DFT results

1. monoclinic hafnia, In at the Hf position paired with N at the O position (In_Hf–N_O), charge +3, spin 1/2, on the O site with 3 Hf at a mean 2.08 Å, about C1 symmetry, nucleus: Hf with 6 O at 2.06 to 2.16 Å and 1 N at 2.43 Å, 2.43 Å from the atom with the most spin: PBEsol on HSE06 geometries (remark: the isotropic part lacks core polarization) isotropic hyperfine coupling constant of ¹⁷⁷Hf -6.75 MHz, dipolar ¹⁷⁷Hf hyperfine coupling constant T (A∥ = a_iso + 2T) -0.62 MHz